- amorphous InGaZnO4 (cooled at 270 K/ps), O atom (bonded to 3 In and 1 Zn; 2.46 Å from the defect) at an O vacancy holding one H (charge -1; as H on metal; the missing O was bonded to 1 In, 1 Ga and 2 Zn; nearest metals Zn at 1.7 Å, Zn at 1.8 Å, Ga at 1.8 Å, In at 2.6 Å and Zn at 3.3 Å): LAK on r²SCAN geometries (remark: such values missed their lab check; a learned potential made the glass; it may ionize in a larger cell; metals trap two of the electrons, and in HSE06 such forms are almost never as stable as charge +1; the sign means little, as η is near 1) nuclear quadrupole coupling constant C_Q of ¹⁷O -2.36 MHz